First-principles data

O8Pd2PtZn2 [C2/m, No. 12] by MACE-MPA-0 (machine-learned potential) → transverse acoustic velocity v_T in polycrystalline form 1.983 km/s, Debye temperature from elastic constants 292.2 K
Ta3NbMo2 [P4/mmm], neutral Nb-on-Ta antisite (14-fold site), 24-atom cell, from the pure elements by PET-OMat-S (machine-learned potential) → formation energy 0.1 eV
RuRhCr2P4 [Pm] by HSE06 (remark: not the ground state; doubtful: the cell isn't fully relaxed) → ΔH_f -0.6 eV per atom
As4CdIn2Sn [I-42m, No. 121] by PET-OMat-S (machine-learned potential) → cell volume per atom 30 Å³/atom
MgSnO3 [R3c] by TASK → calculated band-gap energy 4.2 eV [measured: MgSnO3 (phase not stated): optical gap 3.38 eV (film, direct allowed, spray-deposited from 1:1 Mg:Sn solution, annealed at 500 C, Tauc plot)]
Ti2SnO6 [P-31m] by PBEsol (remark: without LO-TO splitting) → highest-frequency Γ mode without LO–TO splitting 722 cm^-1
Sr2CdPAs [Cmc21] by BEEF-vdW (remark: doubtful: it includes the strain energy of another functional's geometry) → ΔH_f -1.0 eV per atom
C5Zr6 [C2/m, No. 12], boron-for-carbon substitution (site 1 of 3), site fraction 1/15 by r2SCAN → energy of substitution 1.3 eV